We ran r2SCAN+rVV10 on Tl2AgPbBr5 in Cmc21 and found that its nearest neighbours (Ag–Br) is 2.61 Å, its nearest neighbours (Pb–Br) is 3.02 Å and its nearest neighbours (Tl–Br) is 3.24 Å.

When TlCu2O4 in C2/c, monoclinic is calculated with r2SCAN, the computed band gap is 0.25 eV.

We ran r2SCAN+rVV10 on Cs2Pr2ZrSe6 in C2/m, monoclinic and found that its electron density of states mass is 0.84 m_e, its effective density of conduction states at 300 K is 1.9e+19 per cm³, its distance to the next conduction band is 0.24 eV, its hole mass is 0.79 m_e, its hole density of states mass is 1.6 m_e and its effective density of valence states at 300 K is 5.2e+19 per cm³.

When MoRuB in Pnma, orthorhombic is calculated with r2SCAN, the mean Bader charge (Mo) is 0.80 e, the mean Bader charge (Ru) is -0.36 e and the mean Bader charge (B) is -0.44 e.

When Y4Sb3Te in Pmmm, orthorhombic is calculated with r2SCAN+rVV10, the formation energy is -1.49 eV per atom.

We ran r2SCAN+rVV10 on ZnIn2Se2S2 in P1, triclinic and found that its bulk over shear modulus is 1.95, its longitudinal sound speed is 3.73 km/s, its transverse sound speed is 2.06 km/s, its mean sound speed is 2.29 km/s, its Debye temperature is 233 K and its minimum lattice thermal conductivity is 0.51 W/(m K).

We ran HSE06 on Al3BN4 in Cm and found that its computed least direct gap is 5.29 eV and its computed band gap with spin-orbit coupling is 5.29 eV.

When NbPd9Sn2 in P4/mmm is calculated with r2SCAN, the permittivity at 633 nm (ε1) is -1.3 and the permittivity at 633 nm (ε2) is 35.

When Ni3CuGa2 in P4/mmm, tetragonal is calculated with r2SCAN, the reflectance (450 nm) is 47 %, the reflectance (550 nm) is 54 %, the reflectance (633 nm) is 59 % and the reflectance (650 nm) is 60 %.

We ran r2SCAN on Nb4NiGe in P4/mcc, tetragonal and found that its bulk modulus is 194 GPa.

We ran r2SCAN+rVV10 shifted to the HSE06 gap on Ba5In4Te4Se7 in Imm2, orthorhombic and found that its computed onset above band gap is 0.20 eV, its onset of direct absorption at 10 per μm is 2.88 eV, its direct absorption at 589 nm is 2.1 per μm and its efficiency of an ideal solar cell 0.5 μm thick by direct absorption is 21.2 %.

When Fe6Co in C2/m is calculated with r2SCAN, the electrons per atom (filled shells, Fe 3d) is 6.8, the band centre from the Fermi level (filled shells, Fe 3d) is -2.42 eV, the electrons per atom (filled shells, Co 3d) is 7.8 and the band centre from the Fermi level (filled shells, Co 3d) is -2.52 eV.

When ZrGeTe3Se in Cmc21, orthorhombic is calculated with r2SCAN+rVV10, the gap slope with pressure is -164 meV/GPa, the computed gap slope with log volume is 3.62 eV, the computed least direct gap slope with log volume is 3.07 eV and the hydrostatic bulk modulus is 22.2 GPa.

When Ca2ZrO4 in Pbam, orthorhombic is calculated with r2SCAN, the gap slope with pressure is 5.3 meV/GPa, the computed gap slope with log volume is -0.70 eV, the computed least direct gap slope with log volume is -0.70 eV and the hydrostatic bulk modulus is 132 GPa.

When FrAs2Se4 in P-1 is calculated with r2SCAN+rVV10, the formation energy is -0.46 eV per atom.

When K2PbUO6 in Fm-3m, cubic is calculated with r2SCAN shifted to the HSE06 gap + spin-orbit coupling, the refractive index at long wavelengths is 2.17, the electronic permittivity is 4.70, the refractive index at 589 nm is 2.30, the onset of direct absorption at 1 per μm is 2.86 eV, the computed onset above band gap is 0.14 eV and the onset of direct absorption at 10 per μm is 3.19 eV.

When Rb2ReF6 in P-3m1 is calculated with r2SCAN, the sizes of spin moments (with spin-orbit coupling, Re) is 1.44 μB.

When Na3LiPb2O6 in C2/m, monoclinic is calculated with r2SCAN + spin-orbit coupling, the valence spin splitting is 0.00 meV, the valence spin splitting coefficient α is 0.00 eV Å, the conduction spin splitting is 0.00 meV and the conduction spin splitting coefficient α is 0.00 eV Å.

We ran r2SCAN on Na3Bi2SbS6 in C2/m and found that its electrons per atom (filled shells, Bi 6s) is 2.0, its band centre from the valence band top (filled shells, Bi 6s) is -10.01 eV, its electrons per atom (filled shells, Bi 6p) is 2.1, its electrons per atom (filled shells, Sb 5s) is 2.0, its band centre from the valence band top (filled shells, Sb 5s) is -7.74 eV and its electrons per atom (filled shells, Sb 5p) is 2.2.

We ran r2SCAN on Ni3PtO in Pm-3m, cubic and found that its states at Fermi level with spin-orbit coupling is 0.67 per eV per atom and its cohesive energy with spin-orbit coupling is 4.59 eV/atom.

When CsV3O(PO4)(P2O7)2 in Cm is calculated with r2SCAN+U, the mean Bader basin volume (Cs) is 37.2 Å³, the mean Bader basin volume (V) is 6.8 Å³, the mean Bader basin volume (P) is 2.8 Å³ and the mean Bader basin volume (O) is 15.7 Å³.

We ran r2SCAN on LaSc3Ag2 in P4/mmm and found that its field gradient Vzz (La) is -10.9 ×10²¹ V/m², its field gradient's asymmetry (La) is 0.00, its quadrupole coupling size (La) is 54.3 MHz, its highest NQR line (La) is 11.6 MHz, its field gradient Vzz (Ag) is -1.23 ×10²¹ V/m² and its field gradient's asymmetry (Ag) is 0.00.

We ran r2SCAN on LaMg4Co in Pmma, orthorhombic and found that its nearest neighbours (La–Co) is 2.24 Å, its nearest neighbours (Mg–Co) is 2.70 Å and its nearest neighbours (Mg–Mg) is 2.86 Å.

We ran r2SCAN shifted to the HSE06 gap on NbFeOsAl in F-43m, cubic and found that its direct absorption at 589 nm is 29 per μm and its efficiency of an ideal solar cell 0.5 μm thick by direct absorption is 26.2 %.